Calculated properties

compound	symmetry	functional	mixing enthalpy with respect to I4/mmm FePt₄Ni₄ and I4/mmm FeMn₄Ni₄ [meV atom⁻¹]	Voigt-Reuss-Hill Poisson ratio ν_VRH	isotropic aggregate VP [km/s]	S-wave velocity of the polycrystalline material [km/s]	ΘD (elastic) [K]
Fe1 Mn1 Ni4 Pt3	Imm2	DFT-PBEsol	-34.20	0.305	5.013	2.654	381.9